Simulation summary

r2SCAN+rVV10 gives S$_4$SnSr$_3$(101) surface in #139 (terminated by half a plane of SnS, with SrS beneath, from the bulk band edges) an E$_{vac}$ − E$_{CBM}$ of 3.17 eV. r2SCAN+rVV10 gives zinc hexafluoroantimonate(011) surface in #2 (F-terminated, with F and F beneath) a shift of the outer F atoms toward the vacuum, relative to the slab midplane of 0.12 Å.